First-principles data

With PBEsol, we obtain for orthorhombic Tl₂Ga₂SeTe₃ (Fmm2) (+1.5% uniaxial deformation along [100], cell otherwise fixed) a ⟨dNN⟩ of 2.766 Å, a shortest Tl–neighbor distance in the first coordination shell of 3.380 Å and a d_max from Tl to its first coordination shell of 3.526 Å.
With PBE+D3(BJ), we obtain for monoclinic HfSSe (P2/m) (+1% uniaxial deformation along [001], cell otherwise fixed) a ⟨dNN⟩ of 2.585 Å, a shortest S–neighbor distance in the first coordination shell of 2.546 Å and a d_max from S to its first coordination shell of 2.547 Å.
With PBEsol, we obtain for rhombohedral GaAlPAs (R3m) (+1% biaxial strain in (112̄0), no Poisson relaxation) a ⟨dNN⟩ of 2.401 Å, a shortest Ga–neighbor distance in the first coordination shell of 2.381 Å and a d_max from Ga to its first coordination shell of 2.447 Å.
Calculations on hexagonal MoTaS₄ (P6̄m2) (lattice fixed to that of MoReS₄) with rev-vdW-DF2 yield a ⟨dNN⟩ of 2.426 Å and an average Ta-site bond length (6 nearest neighbors) of 2.444 Å.